DFT results

formula & symmetry & case & functional & remark & result \\
\hline
BaPt$_4$Si$_4$ & I4/m, No. 87 & (100) surface, t$_{film}$ = 12.7 Å & r2SCAN & - & density of states within about 0.2 eV of the Fermi level 0.329 states/eV per atom \\
D019 Ti$_3$In & - & Hg$_\text{In}$, 1 out of 6 & MS-B86bl & doubtful: the average over energy may be far from the value at the Fermi level itself, and can even change the other way & density of states within about 0.4 eV of the Fermi level 1.236 states/eV per atom \\
Sc$_3$Ir$_2$Sn & P4/mmm, No. 123 & (101) surface, t$_{film}$ = 9.0 Å & r²SCAN+D3(BJ)-ATM & - & density of states within about 0.2 eV of the Fermi level 0.518 states/eV per atom \\
Cs$_2$Tl$_3$Cl$_5$ & C2/m, No. 12 & - & HSE06 & - & lattice constant a 16.82 Å; lattice constant b 4.686 Å; lattice constant c 12.08 Å; density 4.544 g/cm³; mean distance to the nearest neighbour 3.220 Å; β of the conventional cell 125.8 ° \\
TiTaPtAl$_3$ & Amm2, No. 38 & (010) surface, t$_{film}$ = 11.6 Å & r2SCAN & - & calculated band gap 0.00 eV \\
Pt$_2$GeBi & Pbcm, No. 57 & (100) surface, t$_{film}$ = 7.8 Å & r2SCAN & - & surface energy 0.45 J/m2 \\
MnNi$_4$Si$_4$Ge$_2$ & C2, No. 5 & - & r2SCAN & - & calculated band gap 0.00 eV \\
Cu$_4$Te$_2$S & P2$_1$/m, No. 11 & neutral N$_\text{i}$, 28-atom supercell & r2SCAN & - & largest shift of a host atom 0.921 Å \\
Ca$_2$Au$_3$Ga$_4$Al & C222, No. 21 & Sn$_\text{Ga}$ (site 2 of 3), 1 out of 12 & PET-OMAD-S (machine-learned potential) & - & substitution energy 0.25 eV \\
CaTiGe$_2$O$_7$ & C2, No. 5 & F$_\text{O}$ (site 2 of 4), 1 out of 21 & PBEsol & - & net spin moment of the cell 1 μB; largest spin moment on one atom 0.353 μB \\
TaVGe & Pnma, No. 62 & Zr$_\text{V}$, 12.5% Zr-doped & HSE06 & - & density of states within about 0.4 eV of the Fermi level 0.293 states/eV per atom \\
ZnV2O4 & R3m & neutral V vacancy (4-fold site), 28-atom cell & r²SCAN50 & - & calculated widest gap near the Fermi level 3.530 eV; calculated gap between filled and empty levels 3.530 eV; net spin moment of the cell 11 μB; largest spin moment on one atom 1.659 μB \\
Sc$_2$Pt$_5$Ge & Pbam, No. 55 & Hf$_\text{Sc}$, 1 out of 8 & r2SCAN & - & lattice constant a 5.659 Å; lattice constant b 11.36 Å; lattice constant c 3.992 Å; mean distance from the doped site to its 12 nearest neighbours 2.838 Å; change in volume per atom 0.454 % \\
Cu$_2$MnGaSe$_4$ & I-42m, No. 121 & - & mBEEF & - & density of states within about 0.4 eV of the Fermi level 0.362 states/eV per atom; spin polarisation near the Fermi level 63.61 %; largest spin moment on one atom 4.186 μB \\
AgSn$_5$ & Cmmm, No. 65 & (010) surface, t$_{film}$ = 7.3 Å & r2SCAN & - & surface energy 0.27 J/m2 \\
InAl$_3$PAs$_3$ & Pmm2, No. 25 & Ga$_\text{Al}$ (site 3 of 3), 1 out of 12 & PET-OMAD-S (machine-learned potential) & - & substitution energy 0.32 eV \\
MgSc$_2$Ge$_2$ & P4/mbm, No. 127 & - & PBEsol & - & density of states within about 0.4 eV of the Fermi level 0.387 states/eV per atom \\
CuAuSn & F-43m, No. 216 & (110) surface, t$_{film}$ = 10.7 Å & r²SCAN+SOC & - & surface energy 0.86 J/m2 \\
SrMg$_2$Ag$_2$Sn$_2$ & R-3m, No. 166 & (10-10) surface, t$_{film}$ = 4.1 Å & LDA & - & work function 3.39 eV \\
Fe$_4$Co$_8$InGa$_3$ & Pm-3m, No. 221 & - & OFR2 & doubtful: it includes the strain energy of another functional's geometry & energy of mixing from FeCo2Ga and FeCo2In in the Fm-3m structure 9.727 meV/atom \\
BeHg4Te5 & - & (010) film, about 9 Å thick (on the ordered crystal's own axes), with Se for the outermost Te & PBEsol & - & calculated band gap 0.66 eV \\
Zr5TiN6 & P-3m1 & Hf substituting for Ti, 1 in 4 & BEEF-vdW & - & density of states within about 0.4 eV of the Fermi level 0.349 states/eV per atom \\
Ba$_2$WO$_5$ & Pnma, No. 62 & - & HSE06 & doubtful: it includes the strain energy of another functional's geometry & energy of formation -2.73 eV/atom \\
chalcopyrite magnesium silicon phosphide & I-42d, No. 122 & Ta$_\text{Mg}$, 1 out of 10 & MACE-MPA-0 (machine-learned potential) & - & substitution energy 2.06 eV \\